Calculated properties

With DFT (r2SCAN), we obtain for ZrTaN2 in P63/mmc a shear modulus μ of 146 GPa and a Young's modulus (Y) of 377 GPa.